Simulation summary

tetragonal IOY in P4/nmm was studied in r2SCAN, averaged at 300 K, where its avg. mh* equals 0.70 m_0.
tetragonal AgAuBr6Cs2 in I4/mmm was studied in r2SCAN+rVV10, averaged at 300 K, where its avg. mh* equals 0.34 m_0.
monoclinic CaGeS2 in P21/m was studied in r2SCAN, averaged at 300 K, where its avg. mh* equals 0.34 m_0.
monoclinic ordered InSe0.5S0.5 in C2 was studied in r2SCAN+rVV10, averaged at 300 K, where its avg. mh* equals 0.46 m_0.